First-principles data

Q: What does HSE06-D3(BJ)//r2SCAN+rVV10 give for the etch step (*O)Si(OH)3 + H2O(g) → *OH + Si(OH)4(g) (H2O breaking the last Si-O back bond; once the site has reacted with 2 H2O) on amorphous SiO2 terminated with free OH groups at 1.4 per nm² (at the Si atom initially coordinated to four O atoms at 1.61, 1.63, 1.63 and 1.63 Å, breaking the 1.63 Å bond, 1.45 nm² supercell) (remark: one patch of a glass that a learned potential made; one site of one small amorphous model; the reference surface relaxed to a lower form; the surface is metastable, as it has a lower form)?
A: The lowest unoccupied level of the slab (after the step, with any gaseous product gone, relative to vacuum) is -1.59 eV.

Q: What does r2SCAN+rVV10 give for the etch step (*Ge)GeHF2 + H2O(g) → *GeH + GeHF2(OH)(g) (H2O breaking the last Ge-Ge back bond) on Ge(111), with one H on each top Ge atom (1.25 nm² cell) (remark: its k-points omit Γ, so the gap may be too wide)?
A: The lowest unoccupied level of the slab (after the step, with any gaseous product gone, relative to vacuum) is -3.20 eV.

Task: estimate the r2SCAN+rVV10 result for the etch step (*Si)2(*SiH)SiH + CF3(g) → (*Si)2(*SiH)Si• + CHF3(g) (CF3• taking H) on H-terminated Si(100)-(2×1) (one H per dimer atom) (cell area 1.18 nm²) (remark: its k-points omit Γ, so the gap may be too wide).
Answer: lowest unoccupied level of the slab (after the step, with any gaseous product gone, relative to vacuum) -3.98 eV